First-principles data

When diffusion of the interstitial O along the (112)[1-10] symmetric tilt grain boundary in C11b WSi2 is calculated with DFT (PBEsol) (remark: not checked against measurements; some host atoms leave their sites in the lowest form), the segregation energy from the same defect in bulk WSi2 (negative if bound) is -1.89 eV.
We ran RPBE on diffusion of the pair of substitutional S and a vacancy on Si sites along the coincidence interface of tetragonal WSi2(110) with Si-terminated 3C-SiC(111) (surface cell ratio 4:9, misorientation 0.2°, ε1 = -1.7% and ε2 = -2.5% in SiC) (remark: the same calculation in r2SCAN missed its lab check; an idealized interface) and found that its segregation energy from the same defect in bulk WSi2 (negative if bound) is -1.35 eV.